Computed values

| compound | space group | case | functional | remark | result |
|---|---|---|---|---|---|
| amorphous 4:1:1 indium-gallium-zinc oxide | - | O atom (neighbours Ga at 1.85 Å (which has 3 O), Ga at 1.85 Å (4 O), In at 2.24 Å (6 O); 2.82 Å from the defect) at interstitial H (charge -1; as H on metal; nearest metals Ga at 1.6 Å, In at 2.0 Å, In at 3.1 Å, In at 3.3 Å and In at 3.4 Å) | LAK ΔSCF on r2SCAN geometries | not checked against measurements; a learned potential made the glass; usually not the lowest form at this charge; includes a lasting rearrangement of the glass; without the cell's charged background, about 0.2 eV higher per unit of positive charge | EB(O 1s) − ⟨EB(O 1s, defect-free film)⟩ 0.74 eV |
| uncovered (111) face of aluminum | - | surface Al atom (bonded to 9 Al, and to Ta of the adsorbate; level with the adsorbate-free surface's top heavy atom) beside intact adsorbed TaCl5, coverage 0.91 per nm² | r2SCAN on r2SCAN+rVV10 geometries | - | ground-state QTAIM charge of Al 0.15 e; Bader charge on Al in the core-hole state, including the charge of the hole -1.44 e |
| Ge(100)-(2×1), with one H on each dimer atom, after adsorbing 3.1 O per nm² | - | removal of one surface atom as GeO(g), 1.28 nm² cell | r2SCAN+rVV10 | not checked against measurements; a rebuilt layer, which a real surface needn't reach; an upper bound | ΔE_removal at the most favorable site found, with any ligands drawn from the surface 4.02 eV |
| uncovered (111) face of iridium | - | band of the C-H stretch of CH3 bonded to C (the lower in wavenumber of 2 such; one mode per cell) at the reacting site after the step Pt(MeCp)Me3 → Pt(MeCp)Me2* + Me*, 1.0 nm² cell | r2SCAN+rVV10 | not checked against measurements; other bonds also changed, which the equation doesn't show; the product may have lower forms | IIR per cell (E ⊥ surface) 0.0 km/mol |
| WSi2 | I4/mmm | Cl migration by the interstitial mechanism, at the highest saddle for diffusion in three dimensions, Cl next to 4 Si and 1 W, host Si displaced off the lattice sites | r2SCAN | - | shortest Cl-Si interatomic distance 2.08 angstrom; shortest Cl-W interatomic distance 2.22 angstrom; Cl–vacancy distance (vacancy on the nearest ideal Si site) 1.50 angstrom; Cl jump distance 1.75 angstrom |
| solid Co(C6H12N3OS)3 (C6H12N3OS has SMILES CN(C)C(=O)N=C([S-])N(C)C) | - | molecular crystal, space group P21/c, 4 formula units per primitive cell | rev-vdW-DF2 | this method missed its lab check on differences between like compounds; this functional's sublimation energies depend on the pseudopotentials | sublimation energy excluding zero-point and thermal contributions 212.9 kJ/mol; approximate solid-to-gas enthalpy change at 298 K (static energy change − 2RT) 207.9 kJ/mol; ΔE (crystal → unrelaxed gas-phase molecules) 228.7 kJ/mol; energy change on relaxing an isolated molecule from its crystal geometry -15.8 kJ/mol |
| amorphous 2:1:3 indium-gallium-zinc oxide | - | Zn atom (neighbours O at 1.94, 1.95, 1.97 and 2.06 Å; nearest metal In at 3.06 Å; 2.56 Å from the defect) at an O vacancy with one H 2.1 Å away (charge 0; as H on metal; the missing O was bonded to 2 In, 1 Ga and 1 Zn; the metals nearest to the vacant site are In at 1.7 Å, In at 1.8 Å, Ga at 2.5 Å, Zn at 2.6 Å and Zn at 3.2 Å) | r2SCAN | not checked against measurements; a learned potential made the glass; the isotropic part lacks core polarization; this form is never the stable one in HSE06 | Fermi contact term a_iso for ⁶⁷Zn -8.3 MHz; ⁶⁷Zn hyperfine principal value (smallest in magnitude) -7.1 MHz; ⁶⁷Zn hyperfine principal value (intermediate in magnitude) -8.9 MHz; largest-magnitude principal component of the zinc-67 hyperfine interaction -8.9 MHz |
| HfSiO4 | I41/amd | Si on Hf's site, net spin 0 μB at charge 0 and 1 μB at charge -1 | HSE06 | from an extrapolated curve; such barriers missed their lab check, and real ones can be far lower | classical electron trapping barrier from configuration-coordinate potential energy curves, defect charge 0 before capture 0.00 eV |
| [Ru(C₂H₃O₂)(OH)(H₂O)₄](aq) | - | octahedral, singlet, ligand bound by 1 carboxyl O; ligand, in any protonation state: acetate | B3LYP-D4/C-PCM with no outer waters | - | highest ν_harm 3807 cm⁻¹ |
| gaseous SH(OMe) | - | name: hydrido(methoxo)sulfur | binary-encounter-Bethe (BEB) theory on G0W0 levels//ωB97X-D3(BJ) | not checked against measurements | ionization rate constant Kiz for Maxwellian electrons at Te = 2 eV 2.3e-16 m³/s; ionization rate constant Kiz for Maxwellian electrons at Te = 3 eV 1.8e-15 m³/s; ionization rate constant Kiz for Maxwellian electrons at Te = 5 eV 1.2e-14 m³/s; ionization rate constant Kiz for Maxwellian electrons at Te = 10 eV 6e-14 m³/s |
| solid Fe(C5Me5)(C11H11) (C11H11 has SMILES Cc1ccc(C)[c-]2cccc12) | - | molecular crystal, space group P21/c, 4 formula units per primitive cell | rev-vdW-DF2 | - | average iron–carbon bond length 2.046 angstrom; smallest intermolecular C–H separation 2.63 angstrom; nearest H–H distance between neighbouring molecules 2.26 angstrom; nearest C–C distance between neighbouring molecules 3.44 angstrom |
| polar orthorhombic Hf₀.₅Zr₀.₅O₂(111) thin film (space group Pca2_1) with platinum (111) top and bottom electrodes shorted together | - | 6 cation planes thick, ordered alloy, fcc Pt strained to fit the film, abrupt single-domain model, polarization counted from cubic fluorite, with La in place of all the outermost cations and 1/2 O removed for each outermost cation at its top interface, polarized toward the top interface | RPBE on r2SCAN+rVV10 geometries | not checked against measurements; an electrode reconstructed | Ez in the film (+z along the out-of-plane polarization) 3.5 MV/cm |
| bare AlN(101̄0) | - | band of the symmetric N-C stretch of CH3 bonded to N (mixed with the rock of CH3 bonded to N; one mode per cell) at the reacting site after the step SiMe3(NMe2) → SiMe3* + NMe2*, 0.9 nm² cell | r2SCAN+rVV10 | the product may have lower forms | contrib. of named motion to band 66 % |
| intermediate in the aqueous oxidation of the Si-H bond of SiH(SiH3)2-H (a cluster model of silicon) by HO2⁻ | - | no further explicit waters, etchant at 1 mol/L, multistep oxidation; at this point: adduct | ωB97M-V/SMD//B3LYP-D4 | - | Wiberg bond order (WBO) of the silicon–hydrogen bond to the leaving group 0.73; charge of the central Si in Knizia's intrinsic atomic orbital scheme 0.42 e; IAO partial charge of the leaving hydrogen atom -0.30 e; Wiberg bond index of the newly formed Si–O bond 0.38 |
| breaking of the Al-P bond in a cluster model of AlP, AlCl₂(H₂O)-PH₂, on reaction with H₃PO₄ in the aqueous phase | - | 3 further explicit waters, etchant at 1 mol/L, a path on which the metal first binds the new group | r2SCAN-D4/SMD//B3LYP-D4 | this method missed its lab check; the change with temperature is unreliable; the vibrations don't confirm a saddle; the metal has fewer neighbors than in many solids, so may react far more easily than its film; the metal may hold too few waters; ωB97M-V's barriers on metals are below measured ones | log10(k_Eyring/s⁻¹) per bond at 80 °C with 1 mol/L etchant 7.0; log10(k_Eyring/s⁻¹) per bond at 160 °C with 1 mol/L etchant 8.1 |
| silanol-terminated alpha-cristobalite SiO₂ (101) surface, 4.9 OH nm⁻², all single silanols | - | etch step (*O)2(*S)SiF + HF(g) + NH3(g) → (*O)(*S)SiF2 + *OH + NH3(g) (HF breaking the Si-O back bond, with NH3 as the proton's relay; S in place of one of the site's O neighbours), 1.63 nm² cell | rev-vdW-DF2//r2SCAN+rVV10 | not checked against measurements; a better way to the gas may need less; the product is barely a minimum | reaction energy of the product desorption step 0.50 eV |
| clean Cu(100) single-crystal surface | - | ordered monolayer of the thiol C11H22S (R-SH → RS* + ½ H2, R = undec-10-enyl), 3.94 molecules per nm², 1 per cell | rev-vdW-DF2 | not checked against measurements | bare-substrate work function 4.82 eV |
| SiO₂ on biaxially strained Si₀.₇₅Ge₀.₂₅(110) (in-plane lattice constant of Si) | - | Si dangling bond (backed by three Si, a centre of the Pb family) with P in place of the Si near the interface, 0.8 Å into the Si0.75Ge0.25 from interface 2 | HSE06 | one site in one model | total spin magnetization in charge state 0 0.00 Bohr magnetons; length of the shortest bond formed by the P atom, with Si, charge state 0 2.270 angstrom; atomic charge of P in the intrinsic atomic orbital basis, charge state 0 -0.29 e |
| loss of the N(CH₃)₂ ligand from Al(N(CH₃)₂)F₂* to form AlF₂* and N(CH₃)₂* on the Al-terminated (101̄1) surface of Ni₂Al₃ | - | - | r2SCAN+rVV10//rev-vdW-DF2 | the same calculation in rev-vdW-DF2 missed its lab check; the barrier may be far too high, as the path may not begin at the reactant's lowest pose | forward activation barrier from the adsorbed reactant 1.08 eV; transition-state energy referenced to the vapour-phase reactant -2.06 eV |
| OH-terminated m-HfO₂(1̄11) (terminal OH: 2.3 nm⁻², bridging OH: 2.3 nm⁻²) | - | surface O atom (bonded to 2 Hf, and to C of the adsorbate; 0.9 Å below the adsorbate-free surface's top heavy atom) beside intact adsorbed CF2, coverage 0.76 per nm² | HSE06 ΔSCF on r2SCAN+rVV10 geometries | its lab check passed, but had no case like this; at best metastable, as a reacted form is lower; a bond of the surface opens | EB(O 1s) (adsorbate-free surface E_vac = 0, calibrated to one experimental line) 536.88 eV; O 1s binding energy shift relative to the substrate peak 1.68 eV |
| monoclinic InGaZnO₄ | P2/m, no. 10 | Au-on-Ga substitution (Au_Ga), Ga and Zn ordered in rows, charge -1, spin 1/2, about Cs symmetry, nucleus: Zn with 5 O at 1.99 to 2.12 Å, 3.13 Å from the atom with the most spin, mean of 2 alike | DD-PBE0 on HSE06 geometries | - | eQV_zz/h (⁶⁷Zn) -11.3 MHz; integrated spin magnetization in the atom's Voronoi volume -0.001 electrons |
| uncovered (111) face of platinum | - | C atom (in C2H5; bonded to 2 H and C, and to Pt of the surface; one of 2 alike) of the adsorbed product of the step ZnEt* → Zn* + Et* (earlier: ZnEt2 dissociates at its bond to Et), coverage 0.94 per nm² | PBEsol ΔSCF on r2SCAN+rVV10 geometries | its lab check passed, but had no case like this; the program warned about the relaxation's electronic state; the product may have lower forms | C 1s binding energy (referenced to the Fermi level, calibrated to one measured line) 283.33 eV |
| alpha-Al₂O₃ | R3̄c, no. 167 | Y–Ge defect pair (Y_Al–Ge_Al), charge -1, atom: Ge with 6 O at 2.06 to 2.32 Å, part of the defect | r2SCAN | - | Ge Bader charge q (ground state) 1.36 e |
| diffusion of the interstitial N along the coincidence interface of NiAl(110) with Ru(0001) | - | matched at 8:15 surface cells, rotated by 30°, Ru strained by -0.2% and -2.2% | RPBE | the same calculation in r2SCAN missed its lab check; an idealized interface | Em along [001] 1.31 eV; Em along [11̄0] 1.08 eV; lowest-direction migration energy relative to bulk 0.68 eV; migration barrier in the easiest direction minus the bulk's, plus the segregation energy -0.34 eV |